First-principles data

Formula; Space group; Method; Theoretical band gap [eV]; lab value
CsSnS₃; P-1, no. 2; HSE06; 2.7; band gap = 2.44 eV (triclinic)